Task: estimate the DFT-PBEsol result for the Cd$_{3}$S$_{2}$Te (010) surface (space group Imm2) (6.4 Å thin film).
Answer: theoretical E$_{g}$ (direct) 1.127 eV

Q: What does SevenNet-0 (machine-learned potential) give for the HfNi$_{6}$Si$_{6}$ (10$\bar{1}$1) surface (space group P6/mmm) (7.4 Å thin film)?
A: The E$_{surf}$ is 1.2 J/m^2.

Q: What does DFT-PBEsol give for Y3Cu4Si3Ge (space group Imm2)?
A: The near-Fermi-level density of states (DOS, window half-width ≈ 0.4 eV) is 0.242 states/eV per atom and the E$_{mix}$ (ref. Y$_{3}$Cu$_{4}$Si$_{4}$ and Y$_{3}$Cu$_{4}$Ge$_{4}$, both Immm) is -3.078 meV atom⁻¹.

Q: What does DFT-PBEsol give for a lead atom occupying a barium lattice site (site 2 of 2) in Ba$_{2}$BiNbO$_{6}$ (space group C2/c) (1 of 8 replaced)?
A: The cell parameter a is 8.572 Å, the cell parameter along the b axis is 8.508 Å, the unit-cell parameter c is 8.538 Å and the relative change in volume per atom is 0.560 %.

Task: estimate the DFT (r2SCAN) result for the Pb$_{5}$S$_{3}$SeTe (100) surface (space group Imm2) (8.5 Å thin film).
Answer: E$_{surf}$ 0.3 J/m^2

Q: What does hybrid DFT (HSE06) give for the YTlSeTe (11$\bar{2}$0) surface (space group P$\bar{6}$m2) (8.4 Å thin film)?
A: The theoretical E$_{g}$ (direct) is 2.204 eV.

Q: What does hybrid DFT (HSE06) give for the SrAu$_{2}$Al$_{2}$ (100) surface (space group I4/mmm) (6.5 Å thin film)?
A: The vacuum work function is 3.5 eV.

Q: What does vdW-DF-cx give for neutral antisite rhodium on the lanthanum sublattice in CaLaRh$_{2}$ (space group P4/mmm) (calculated in a cell of 32 atoms)?
A: The near-Fermi-level density of states (DOS, window half-width ≈ 0.4 eV) is 0.601 states/eV per atom.

Q: What does DFT-PBEsol give for the silver selenide (100) surface (space group Pnma) (10.5 Å thin film) (remark: doubtful: the cells may differ in a second way, such as a distortion that only some of them made, so their differences needn't come from the stated change)?
A: The electron affinity is 4.8 eV.

Task: estimate the HISS+SOC result for the Cd$_{2}$HgO$_{3}$ (11$\bar{2}$0) surface (space group R$\bar{3}$m) (3.4 Å thin film) (remark: doubtful: it includes the strain energy of another functional's geometry).
Answer: E$_{surf}$ 0.5 J/m^2

Q: What does DFT (r2SCAN) give for Sr3Zn3SiGe2 (space group R32)?
A: The theoretical VBM–CBM gap is 0.0 eV.

Task: estimate the r2SCAN+rVV10 result for a neutral Ti-on-Mo antisite in Ti2MoAu (space group P4/mmm) (32-atom cell).
Answer: near-Fermi-level density of states (DOS, window half-width ≈ 0.4 eV) 0.869 states/eV per atom

Q: What does DFT (r2SCAN) give for neutral interstitial zinc in Cd$_{5}$ZnS$_{2}$Se$_{4}$ (space group Cm) (calculated in a cell of 36 atoms)?
A: The largest atomic shift in the host crystal is 0.077 Å.

Task: estimate the DFT-PBEsol result for the Hf$_{2}$Ta$_{3}$VC$_{6}$ (100) surface (space group C2/m) (4.7 Å thin film).
Answer: theoretical VBM–CBM gap 0.0 eV

Q: What does DFT-PBEsol give for the (100) surface of Mg5LaY2 (space group I4/mmm) (13.2 Å film)?
A: The vacuum work function is 3.5 eV.

Q: What does PBEsol+D3(BJ) give for a sheet of InGaS3 (space group Cmc21) (2 layers)?
A: The electron affinity is 4.6 eV.

Q: What does DFT (r2SCAN) give for the (100) surface of CaPdAuAg (space group I-4m2) (8.3 Å film)?
A: The vacuum work function is 3.3 eV.

Q: What does DFT (r2SCAN) give for the (010) surface of RaAg2SnSe4 (space group I222) (11.3 Å film)?
A: The E$_{vac}$ − E$_{VBM}$ is 5.4 eV.

Q: What does DFT (r2SCAN) give for a neutral missing arsenic atom (site 2 of 7) in InGa$_{4}$Al$_{2}$As$_{7}$ (space group R3m) (calculated in a cell of 42 atoms)?
A: The M$_{tot}$ per cell is 1 μB and the max. atomic spin moment m$_{s}$ is 0.137 μB.

Task: estimate the DFT-PBEsol result for a neutral missing scandium atom in ScHfZr$_{6}$ (space group Amm2) (calculated in a cell of 32 atoms).
Answer: near-Fermi-level density of states (DOS, window half-width ≈ 0.4 eV) 1.085 states/eV per atom

Task: estimate the PET-OMAD-S (machine-learned potential) result for a neutral Nb vacancy in Hf5NbN6 (space group P-6m2) (48-atom cell, from the pure elements).
Answer: defect formation energy 3.0 eV

Q: What does DFT (r2SCAN) give for a vanadium atom occupying a tungsten lattice site in hP12-tungsten diboride (1 of 16 replaced)?
A: The substitutional energy is -1.4 eV.

Task: estimate the DFT (r2SCAN) result for a lead atom occupying an indium lattice site (site 1 of 2) in In$_{2}$GaAl$_{3}$P$_{6}$ (space group P3m1) (1 of 6 replaced) (remark: doubtful).
Answer: theoretical largest E$_{g}$ near the Fermi energy 0.727 eV

Task: estimate the MACE-MPA-0 (machine-learned potential) result for Cu substituting for Ag in YAgS2 (space group P2/m) (1 in 8).
Answer: substitutional energy 0.1 eV